Computed values

r2SCAN meta-GGA gives AlB2-type MnB2 in P6/mmm a Re(ε) at 633 nm of 0.18 and an imaginary permittivity ε″ at 633 nm of 17.